First-principles data

Ba2CaTeO6 [Fm-3m], (110) slab, 11.8 Å film by HISS+SOC → ionization potential 6.95 eV
VCl3 [C2/m], two-dimensional crystal, 2 layers by HSE06+D3(BJ) → ionization potential 7.83 eV
ZrSn4S10 [C2/m], two-dimensional crystal, 2 layers by rVV10 → ionization potential 6.77 eV
Hf3PtSe8 [C2/m], two-dimensional crystal, 1 layer by rVV10 → ionization potential 5.47 eV